DFT results

| Crystal | Case | Theory | Bond length from Cr to the ligand's sulfuryl O [Å] | Shortest Cr–O$_{w}$ bond distance [Å] | Maximum Cr–O distance to coordinated water [Å] |
|---|---|---|---|---|---|
| [Cr(SO$_{4}$)(H$_{2}$O)$_{5}$]⁺(aq) | octahedral, quartet, ligand bound by 1 sulfuryl O; ligand, in any protonation state: sulfate | B3LYP-D4/C-PCM with no outer waters | 1.924 | 1.996 | 2.026 |